{"formula": "BiCoMn2O6", "sg": "Pca21", "xc": "r²SCAN+U+rVV10", "crystal density [g/cm3]": 7.20, "E_compound − E_competing phases [meV atom⁻¹]": 38}
{"formula": "strontium yttrium gallium nitride Sr3YGaN4", "sg": "P2_1/m, No. 11", "case": "spin-unpolarized", "xc": "r²SCAN", "crystal density [g/cm3]": 4.83, "cohesive energy Ec [eV atom⁻¹]": 4.45}
{"formula": "magnesium tetraboride", "sg": "Pnma, No. 62", "xc": "r²SCAN", "crystal density [g/cm3]": 2.53, "E_compound − E_competing phases [meV atom⁻¹]": -7, "cohesive energy Ec [eV atom⁻¹]": 5.47, "experimental value": "density 2.495 g/cm³ (pycnometry)"}
{"formula": "indium titanium nitride InTiN2", "sg": "Pna2_1, No. 33", "xc": "r²SCAN", "crystal density [g/cm3]": 5.57, "E_compound − E_competing phases [meV atom⁻¹]": 337, "cohesive energy Ec [eV atom⁻¹]": 4.87, "D(EF) [per eV per atom]": 0.32}
{"formula": "Ti2NbGa", "sg": "Fm-3m", "xc": "r²SCAN", "crystal density [g/cm3]": 6.57, "cohesive energy Ec [eV atom⁻¹]": 4.94, "D(EF) [per eV per atom]": 0.747}
{"formula": "scandium rhenium carbide ScRe2C2", "sg": "P-3m1, No. 164", "xc": "r²SCAN", "crystal density [g/cm3]": 12.76, "E_compound − E_competing phases [meV atom⁻¹]": 15, "cohesive energy Ec [eV atom⁻¹]": 7.16, "D(EF) [per eV per atom]": 0.15}
{"formula": "niobium dioxide fluoride", "sg": "I-4, No. 82", "xc": "r²SCAN", "crystal density [g/cm3]": 4.00, "cohesive energy Ec [eV atom⁻¹]": 6.31, "experimental value": "NbO2F (cubic, Pm-3m): density 4 g/cm³ (298 K)"}
{"formula": "Al2SiO5", "sg": "Cmc2_1, No. 36", "xc": "r²SCAN", "crystal density [g/cm3]": 2.60, "E_compound − E_competing phases [meV atom⁻¹]": 70, "cohesive energy Ec [eV atom⁻¹]": 6.39, "experimental value": "Al2SiO5 (andalusite, Pnnm): density 3145 kg/m³ (single crystal)"}
{"formula": "intermetallic AuZn", "sg": "P2_13, No. 198", "xc": "r²SCAN", "crystal density [g/cm3]": 13.72, "cohesive energy Ec [eV atom⁻¹]": 2.68, "D(EF) [per eV per atom]": 0.268}
{"formula": "zinc zirconium nitride ZnZrN", "sg": "P3m1, No. 156", "xc": "r²SCAN", "crystal density [g/cm3]": 6.41, "E_compound − E_competing phases [meV atom⁻¹]": 296, "cohesive energy Ec [eV atom⁻¹]": 4.99, "D(EF) [per eV per atom]": 0.36}
{"formula": "Y2Mn2O3S2", "sg": "I-4m2, No. 119", "xc": "r²SCAN", "crystal density [g/cm3]": 4.57, "E_compound − E_competing phases [meV atom⁻¹]": 91, "cohesive energy Ec [eV atom⁻¹]": 5.79}
{"formula": "LuNbO3", "sg": "Pbca", "xc": "r²SCAN+rVV10", "crystal density [g/cm3]": 8.59, "E_compound − E_competing phases [meV atom⁻¹]": -41, "cohesive energy Ec [eV atom⁻¹]": 7.33}
{"formula": "aluminum titanium oxide Al3TiO6", "sg": "P1, No. 1", "xc": "r²SCAN+U", "crystal density [g/cm3]": 4.11, "E_compound − E_competing phases [meV atom⁻¹]": 45}
{"formula": "yttrium molybdenum nitride YMo4N5", "sg": "Pm, No. 6", "xc": "r²SCAN", "crystal density [g/cm3]": 7.43, "E_compound − E_competing phases [meV atom⁻¹]": 28, "cohesive energy Ec [eV atom⁻¹]": 5.88, "D(EF) [per eV per atom]": 0.31}
{"formula": "intermetallic Sc6MnNi", "sg": "Pnma, No. 62", "xc": "r²SCAN", "crystal density [g/cm3]": 3.75, "E_compound − E_competing phases [meV atom⁻¹]": 31, "cohesive energy Ec [eV atom⁻¹]": 4.13, "D(EF) [per eV per atom]": 0.96}
{"formula": "CaScIO6", "sg": "P-31c, No. 163", "xc": "r²SCAN", "crystal density [g/cm3]": 4.27, "E_compound − E_competing phases [meV atom⁻¹]": -34, "cohesive energy Ec [eV atom⁻¹]": 4.79}
{"formula": "rubidium cerium mercury oxide RbCeHgO3", "sg": "Pmmn, No. 59", "xc": "r²SCAN", "crystal density [g/cm3]": 6.83, "E_compound − E_competing phases [meV atom⁻¹]": 56, "cohesive energy Ec [eV atom⁻¹]": 4.57, "D(EF) [per eV per atom]": 0.47}
{"formula": "zirconium molybdenum oxide ZrMo2O5", "sg": "P-1, No. 2", "xc": "r²SCAN", "crystal density [g/cm3]": 6.48, "E_compound − E_competing phases [meV atom⁻¹]": 78, "cohesive energy Ec [eV atom⁻¹]": 6.41, "D(EF) [per eV per atom]": 0.13}
{"formula": "intermetallic V3Fe5Zn2", "sg": "P4/nmm, No. 129", "xc": "r²SCAN", "crystal density [g/cm3]": 7.33, "E_compound − E_competing phases [meV atom⁻¹]": 30, "cohesive energy Ec [eV atom⁻¹]": 4.12, "D(EF) [per eV per atom]": 0.39}
{"formula": "layered LiMoO2", "sg": "R-3m", "xc": "HSE", "crystal density [g/cm3]": 6.38, "E_compound − E_competing phases [meV atom⁻¹]": 132}
{"formula": "Zn7NiO8", "sg": "Cm", "xc": "r²SCAN+U", "crystal density [g/cm3]": 5.68}
{"formula": "gadolinium oxide Gd4O5", "sg": "I4cm, No. 108", "xc": "r²SCAN+rVV10", "crystal density [g/cm3]": 7.50, "E_compound − E_competing phases [meV atom⁻¹]": 29, "cohesive energy Ec [eV atom⁻¹]": 6.95}
{"formula": "LaMn2B6", "sg": "Immm", "xc": "r²SCAN", "crystal density [g/cm3]": 5.98, "E_compound − E_competing phases [meV atom⁻¹]": 29, "cohesive energy Ec [eV atom⁻¹]": 5.79, "D(EF) [per eV per atom]": 0.24}
{"formula": "NaTiSe2", "sg": "R-3m", "xc": "r²SCAN", "crystal density [g/cm3]": 4.48, "E_compound − E_competing phases [meV atom⁻¹]": -34, "cohesive energy Ec [eV atom⁻¹]": 4.10, "D(EF) [per eV per atom]": 0.29}